DFT results

formula & space group & theory & theoretical VBM–CBM gap [eV] & experiment \\
\hline
monoclinic tetraboron carbide (B$_4$C) & P2$_1$/m, no. 11 & DD-r2SCANH & 4.04 & B4C (icosahedral, R-3m): band gap = 2.0 eV \\
kesterite-type copper zinc tin sulphide & - & DD-r2SCANH with spin-orbit coupling & 1.18 & - \\
rhombohedral CaHfN$_2$ & R$\bar{3}$m, no. 166 & DFT (PBEsol) & 0.37 & - \\
orthorhombic Hf$_3$CP & Cmcm, no. 63 & r2SCAN meta-GGA & 0.00 & - \\
MgV3O4 & P-4m2 & HSE06 hybrid DFT & 2.77 & - \\
tetragonal Y$_2$ScAlO$_6$ & P4$_2$, no. 77 & evGW0 & 7.56 & - \\
Mn2Fe3B2 & I41/amd & r2SCAN meta-GGA & 0.00 & - \\
LaYScAlO6 & P42 & DD-r2SCANH with spin-orbit coupling & 7.03 & - \\
monoclinic BiInHf$_2$O$_8$ & P2, no. 3 & DD-r2SCANH with spin-orbit coupling & 3.70 & - \\
tetragonal Zn$_8$TeSe$_2$S$_5$ & I$\bar{4}$, no. 82 & r2SCAN meta-GGA & 2.17 & - \\
rhombohedral TlPbBiMg$_3$In$_2$O$_{12}$ & R3, no. 146 & HSE06 hybrid DFT & 2.08 & - \\
tetragonal Na$_5$Mg$_6$Zn$_4$Al$_5$S$_{20}$ & I$\bar{4}$, no. 82 & DD-r2SCANH with spin-orbit coupling & 5.17 & - \\